Simulation summary

isolated Sb atom adsorbed on the clean α-Al2O3(0001) surface by transition-state theory on rev-vdW-DF2 with r2SCAN+rVV10's prefactor (remark: the same calculation in r2SCAN+rVV10 missed its lab check on barriers) -> rate per path of hopping in the easiest direction (25 °C) 6700 s⁻¹, rate per path of hopping in the easiest direction (100 °C) 330000 s⁻¹, rate per path of hopping in the easiest direction (250 °C) 2.8e+07 s⁻¹, rate per path of hopping in the easiest direction (400 °C) 3.3e+08 s⁻¹
IrSi (Pnma, #62), Pd diffusing by the vacancy mechanism, replacing iridium, paired with an iridium vacancy, b the shortest and c the longest axis by optB86b-vdW on r2SCAN geometries (remark: not checked against measurements) -> solute-vacancy binding energy (positive if they attract) 0.02 eV
wurtzite AlN (P63mc), Si on Al's site next to a vacancy of N, charge -3, spin 1/2, about Cs symmetry, nucleus: Al with 3 N at 1.91 to 1.93 Å and 1 Si at 2.35 Å, 2.35 Å from the atom with the most spin by DD-PBE0 on HSE06 geometries (remark: the isotropic part lacks core polarization) -> isotropic ²⁷Al hyperfine coupling a -28.6 MHz, axial ²⁷Al hyperfine coupling b (A∥ = a + 2b) 1.49 MHz
HfO2 with the monoclinic P21/c structure and dual cation substitution by Si (6.25%) and Ti (6.25%), fully relaxed Hf28Si2Ti2O64 supercell, one special quasi-random structure by r2SCAN+rVV10 (remark: not checked against measurements; a more distorted form of the stress-free monoclinic phase is lower) -> Hill bulk modulus 199 GPa, Hill shear modulus 87 GPa
amorphous gallium-zinc oxide (1:1 Ga:Zn), O atom (bonded to 2 Ga and 1 Zn at 1.85 to 1.95 Å) (the higher in coupling of 2 such), undefected host, quenched structure no. 8 by HSE06 on r2SCAN geometries (remark: such values missed their lab check; a learned potential made the glass) -> quadrupole coupling C_Q of ¹⁷O 6.56 MHz
bare Mo(110), surface Mo atom (bonded to 10 Mo, and to Ti of the adsorbate; 0.1 Å below the adsorbate-free surface's top heavy atom) beside intact adsorbed TiF4, coverage 0.89 per nm² by PBEsol ΔSCF on r2SCAN+rVV10 geometries (remark: its lab check passed, but had no case like this) -> core-level Mo 3d5/2 binding energy (from the Fermi level, calibrated to one measured line) 227.43 eV, core-level Mo 3d5/2 binding-energy shift (relative to the substrate's own line) -0.47 eV
thermal ALD of NiAl on Al-terminated NiAl(100) from Ni(tmeda)Cl2, then Al(CH3)2Cl, then H2, doses: 10 Pa for 2 s then 100 Pa for 10 s then 100 Pa for 10 s, with 5 s purges, tmeda: tetramethylethylenediamine by a mean-field microkinetic model on rev-vdW-DF2 (worse than guessing on published processes) (remark: this model missed its lab check; growth from the precursor alone may be false; the precursor already loosens a ligand as it lands; the model has no sink for the precursor's carbon, so any that stays limits growth; saturation is unsure, as dense layers rebuild the surface; no growth of NiAl, with solid C favoured; that may be false, as this functional puts deposition too far uphill; not yet steady) -> net Al growth per cycle (200 °C) 0.046 atoms/nm², net Ni growth per cycle (200 °C) 0.047 atoms/nm²
the reaction Rh(CH2CHCHCH2)(Cp)* → Rh(cyclo[CCHCHCHCH])(CH2CHCHCH2)* + H* on Rh(111) precovered with 1.9 (Cp) per nm², 1.57 nm² cell by r2SCAN+rVV10//rev-vdW-DF2 (remark: the same calculation in rev-vdW-DF2 missed its lab check on clean surfaces' barriers; an adsorbate's ring lies on the surface, and has nearly left its metal; an adsorbed state may be short-lived; the slab's lower magnetic state isn't used) -> activation barrier from the adsorbed reactant 0.44 eV
ordered Hf0.5Zr0.5O2 (Pc, #7), La-N pair (LaZr–NO), polar orthorhombic phase, Hf and Zr in alternate (001) planes, charge +1, spin 1/2, on the O site with 2 Hf and 2 Zr at a mean 2.19 Å, about C1 symmetry, nucleus: O with 1 N at 1.35 Å, 1 Zr at 2.25 Å and 2 Hf at 2.33 to 2.45 Å, 1.35 Å from the atom with the most spin by HSE06 hybrid DFT -> isotropic ¹⁷O hyperfine coupling a -25.0 MHz, axial ¹⁷O hyperfine coupling b (A∥ = a + 2b) -39.6 MHz, quadrupole coupling eQVzz/h of ¹⁷O -11.2 MHz, field-gradient asymmetry η 0.22, net spin on the atom (in its Voronoi cell) 0.221 electrons, net s spin on the atom (in its PAW sphere) 0.004 electrons
gas-phase protolysis NbCp(CO)4 + HCl → NbCl(CO)4 + CpH by PW6B95-D3(BJ)//ωB97X-D3(BJ) (remark: the same calculation in ωB97M-V missed its lab check on transition metals' reaction enthalpies) -> reaction enthalpy at 298 K 109.9 kJ/mol
amorphous mixed oxide of indium, gallium and zinc in the atomic proportions 4:1:1, Zn atom (neighbours O at 1.91, 2.02, 2.16 and 2.16 Å; H at 1.73 Å; nearest metal In at 2.98 Å; 1.73 Å from the defect) at an O vacancy with one H 3.6 Å away (charge -1; as H on metal; the missing O was bonded to 2 In, 1 Ga and 1 Zn; the metals nearest to the vacant site are Zn at 1.8 Å, In at 1.8 Å, Zn at 2.5 Å, In at 2.7 Å and In at 3.5 Å) by HSE06 ΔSCF on r2SCAN geometries (remark: not checked against measurements; a learned potential made the glass; it may ionize in a larger cell; metals trap two of the electrons, and in HSE06 such forms are almost never as stable as charge +1; without the cell's charged background, about 0.2 eV higher per unit of positive charge) -> core-level Zn 2p binding-energy shift (relative to its element's mean in the defect-free film) -0.04 eV
gaseous GeMe2(OMe)2, name: dimethoxydimethylgermane by CCSD(T)//ωB97X-D3(BJ) (remark: not checked against measurements) -> vertical ionization energy 9.98 eV, adiabatic ionization energy 9.22 eV